Computed values

NbNi2Si in Fm-3m was studied in SevenNet-0 (machine-learned potential), where its average volume per atom equals 13 Å^3/atom.